Within derived from harmonic phonons (r2SCAN+U, with PBEsol+U's Born charges), CrF6Mo (space group R-3) is found to have a r2SCAN+U lattice heat capacity per unit volume at 298 K in the harmonic approximation of 2.60 MJ/(m³·K).
Within DFT (r2SCAN), Fe2Zn (space group Cmcm) is found to have a maximum atomic magnetic moment μ_max of 2.77 μB, a magnetisation μ0M of 1.64 T, a modulus of the electron spin polarization P(EF) of 46 % and an E(lowest non-FM order) − E(FM) of 39 meV per magnetic atom.
Within hybrid DFT (HSE06), β-manganese(II) sulfide is found to have a calculated smallest direct band-gap energy Eg,dir of 3.34 eV.
Within r2SCAN with independent particles and HSE06's gap, where absorption reaches 1 per μm, AuCa2O3 (space group C2/m) (remark: by direct transitions alone, 0.10 eV above the indirect gap) is found to have an optical absorption edge taken at α = 1 μm⁻¹ of 2.36 eV.
Within r2SCAN+rVV10, Zr2TiS3Cl3 (space group Pmmn) is found to have a layer exfoliation energy of 17.2 meV/Å².
Within DFT (r2SCAN), B2C2Ti2W (space group R-3m) is found to have a magnetic moment per atom of 0.00 μ_B/atom.
A (001) slab of La2Lu5Pd4 (space group I4/mmm) was studied in DFT (r2SCAN), where its E_surf equals 0.79 J m⁻².
Within r2SCAN+rVV10, CInTe (space group P-6m2) (temperature: 300) is found to have a four-phonon contribution to the total scattering rate of heat-carrying phonons at 300 K (BTE, r2SCAN) of 6.0 % and a r2SCAN BTE mean free path Λ50 at 50% thermal conductivity accumulation at 300 K of 155.8 nm.
HfN6Zr5 (space group C2/m) was studied in anisotropic Eliashberg theory in r2SCAN, where its superconducting transition temperature from anisotropic Eliashberg theory with the r2SCAN functional equals 13.1 K.
Within DFT (r2SCAN), AuO (space group I41/a) is found to have a magnetic moment per atom of 0.00 μ_B/atom.
Within DFT (r2SCAN), the (001) surface of CsDySb2Te5 (space group Pnma) is found to have an E_surf of 0.15 J m⁻².
Within r2SCAN+U, Mg30NiO32Sr (space group P4/mmm) (remark: without scattering by spins) is found to have a r2SCAN+U phonon thermal conductivity in the a direction at 300 K from Boltzmann transport theory of 16.07 W m⁻¹ K⁻¹, a lattice thermal conductivity along the b axis at 300 K (BTE, r2SCAN+U) of 16.07 W m⁻¹ K⁻¹, a c-axis lattice thermal conductivity at 300 K from the Boltzmann transport equation with r2SCAN+U of 16.23 W m⁻¹ K⁻¹, a largest eigenvalue of κ_lat (r2SCAN+U, phonon BTE, T = 300 K) of 16.23 W m⁻¹ K⁻¹ and an average lattice thermal conductivity of the isotopically pure crystal at 300 K (BTE, r2SCAN+U) of 16.52 W m⁻¹ K⁻¹.
Within r2SCAN with the coupling to phonons, As3NNb4 (space group P63/mmc) (spin-orbit: if heavy) is found to have a γ (r2SCAN, with SOC correction if any) of 8.31 mJ/(mol K²).
WO3 (space group P21/c) was studied in r2SCANh, where its calculated VBM–CBM gap equals 3.07 eV. In the lab, WO3 (monoclinic, P21/c) shows a band gap of 2.8 eV.
ZnBe4(CN2)5 (space group I-4) was studied in G0W0 with the Bethe-Salpeter equation (from r2SCAN), where its calculated G0W0+BSE optical gap equals 5.41 eV and its calculated electron–hole binding energy counted in the optical gap E_opt equals 0.76 eV.
Ca3Hg3Sb4 (space group Cmc21) was studied in DFT (r2SCAN), where its average volume per atom equals 29.4 Å³/atom.
Within r2SCAN+U, CaCoO6Ti2 (space group R3) is found to have a wavenumber of the lowest optical phonon at the Γ point of 164 cm-1.
Ag2AuRhS4 (space group Pbam) was studied in DFT (r2SCAN), where its bulk modulus B equals 68 GPa.
Within linear response in PBEsol, CaAl3 (space group R-3m) is found to have an electron-phonon coupling strength of 0.47.
Bi3Pd (space group Pnma) was studied in r2SCAN+rVV10, where its formation energy equals -0.12 eV per atom.
BaS4Zn3 (space group I-42m) was studied in DFT (r2SCAN), where its static εr equals 12.2.
Within r2SCAN+U, CaO2V (space group R-3m) is found to have an average volume per atom of 11.6 Å³/atom.
A (10-10) slab of BiCs2ITe2 (space group P-3m1) was studied in r2SCAN+rVV10, where its E_surf equals 0.30 J m⁻².
Co2K2O5 (space group Cmce) was studied in r2SCAN+U+rVV10, where its average volume per atom equals 18.3 Å³/atom.
Within DFT (r2SCAN), Al4CuSc (space group I4/mmm) is found to have an electrical resistivity of a square nanowire 8 nm wide at 300 K (r2SCAN) of 23.5 micro-ohm cm.
HfReSi (space group P-62m) (gap: HSE06) was studied in an index that was given by hand (remark: with an index that was given by hand), where its best focus (BF) difference between two pitches on the photomask equals 5.5 nm, its layer thickness d (OD = 3, λ = 193 nm) equals 50 nm, its dense L/S contrast of the mask equals 97.6 %, its 193 nm refractive index (RI) of the film equals 2.45 and its film extinction coefficient at 193 nm equals 2.06.
Within Boltzmann equation in r2SCAN, half-Heusler AsCoZr (temperature: 300) is found to have a κl,avg at T = 300 K (r²SCAN) of 23.4 W m⁻¹ K⁻¹, a lowest principal lattice thermal conductivity at 300 K from the phonon Boltzmann equation with r2SCAN force constants of 23.38 W m⁻¹ K⁻¹, a ratio of κL in the most conductive direction to that in the least conductive at 300 K (Boltzmann transport, r²SCAN) of 1.00, a mean fractional phonon linewidth at T = 300 K from r²SCAN Boltzmann transport calculations of 0.43 % and a proportion of κL due to wave-like phonon tunnelling at 300 K (Boltzmann equation, r2SCAN) of 0.45 %.
Co4Fe3 (space group R-3) was studied in DFT (r2SCAN), where its average volume per atom equals 11.3 Å³/atom.
Within r2SCAN+rVV10, As2Mg (space group I4122) is found to have a crystal density of 4.04 g/cm^3, an energy relative to competing phases of 48 meV per atom and an energy of cohesion of 3.06 eV per atom.
Within DFT (r2SCAN), B5BeTi3 (space group Cmcm) is found to have an electrical resistivity at 300 K of 8.4 micro-ohm cm.
Within DFT (r2SCAN), KBa3Mn6Ga2As8 (space group P-3m1) is found to have a magnetic moment per atom of 0.00 μ_B/atom.
CdO5Zn4 (space group P-4m2) was studied in hybrid DFT (HSE06), where its average volume per atom equals 12.7 Å³/atom.